rhombohedral Hg₅Se₄S (#160) by r2SCAN meta-GGA → mass density 7.79 g/cm^3, energy above the lowest-energy combination of other phases 16 meV/atom, cohesive energy (E_coh) 1.77 eV/atom, DOS at the Fermi level 0.01 per eV per atom
cubic CsAlO₂ (#227) by r²SCAN+rVV10 → ΔE_f -2.84 eV/atom